First-principles data

* LaRhSi (space group P4/nmm): SevenNet-0 (machine-learned potential) formation energy -0.97 eV atom⁻¹
* Sb₃GaN₂As₂ (space group Amm2): PET-OMAD-S (machine-learned potential) mean atomic volume 19.4 Å³/atom
* VNb₂ (space group I4/mmm), lattice parameters set to VW₂ values: PBEsol+DMFT calculated energy band gap 0.00 eV
* SrLaTi₂O₆ (space group I4̄2m): DFT-PBEsol formation energy -3.32 eV atom⁻¹
* InBPSb (space group R3m): MS2 (remark: doubtful: it includes the strain energy of another functional's geometry) formation energy 0.23 eV atom⁻¹
* Ag2HgSnS2TeSe (space group P1): DFT-HSE06 mean atomic volume 27.8 Å³/atom
* MgLuCuP₂ (space group P3m1): DFT-PBEsol VRH shear modulus G 46.69 GPa, modulus of elasticity (Hill average) 114.9 GPa, elastic stiffness c11 179.3 GPa, elastic stiffness c12 52.35 GPa, elastic stiffness c13 46.30 GPa, elastic stiffness c33 67.89 GPa
* Ca₆PdSb₂Au₃ (space group Immm): DFT-PBEsol electronic density of states near the Fermi level (within about 0.4 eV) 0.325 states/eV per atom, VRH shear modulus G 25.62 GPa, modulus of elasticity (Hill average) 65.43 GPa, highest phonon frequency at q = 0 for the cell used in the calculation 214.3 cm-1, mixing energy relative to Ca₂PdAu and Ca₂SbAu in the Fm3̄m structure 10.48 meV/atom, VRH Poisson's ratio 0.277
* GeAs (space group I4mm): PET-OMat-S (machine-learned potential) lowest zone-center optical phonon frequency (negative if imaginary) 145.8 cm-1
* Co₂Ni₃Ag (space group P4/mmm), (001) in-plane biaxial strain of +1.5%: DFT-PBEsol net spin moment 0.88 Bohr magnetons per atom
* Ga₂Al₂S₂Te₃Se (space group P1): DFT-PBEsol directionally averaged hole effective mass (harmonic mean) 0.448 m0, VRH shear modulus G 17.99 GPa, modulus of elasticity (Hill average) 44.06 GPa, highest phonon frequency at q = 0 for the cell used in the calculation 457.5 cm-1, mixing energy relative to GaAlSSe₂ and GaAlSTe₂ in the Cc structure 9.237 meV/atom, VRH Poisson's ratio 0.224
* SrAl₂S₄ (space group I422): PET-MAD-S 1.6+D3(BJ) (machine-learned potential) bulk modulus K 43 GPa